Calculated properties

According to HISS, HfWS3Se (space group R3m, #160) (in the TiWS3Se lattice) has a computed band gap of 0.0 eV.
At the DFT-PBEsol level, SrCa2PbTe4 (space group P2/m, #10) shows a hole effective mass (harmonic mean over directions) of 0.571 m0, a GH of 22.99 GPa, a Young's modulus E in the Hill approximation of 57.91 GPa, a Poisson's ratio from the Hill-averaged bulk and shear moduli of 0.260 and an aggregate compressional wave velocity VP of 3.575 km/s.
At the DFT-r2SCAN level, layered perovskite strontium pyroniobate (space group Cmc21, #36) (-3% strain applied along the [100] axis) shows a hole effective mass (harmonic mean over directions) of 2.160 m0 and a uniaxial tensile stress (negative in compression) of -5.785 GPa.
According to DFT-PBEsol, CaYSe2 (space group P4/mmm, #123) has an E_f of -1.9 eV per atom.
At the PET-OMat-S (machine-learned potential) level, Hg4Sn4S2Te5Se (space group P2/m, #10) shows a V/N of 28 Å³/atom.
According to r2SCAN+D3(BJ), Sn4S4SeTe3 (space group P3m1, #156) (under biaxial strain of +2% in the (0001) plane) has a strain perpendicular to the (0001) plane of -1.778 %.
According to SCAN, calcium metatantalate (space group P4/mmm, #123) (remark: doubtful: it includes the strain energy of another functional's geometry) has an E_f of -3.3 eV per atom.
According to PBEsol+D3, CsSbN2 (space group Fd-3m, #227) (under 4 GPa) has a V/N of 21 Å³/atom.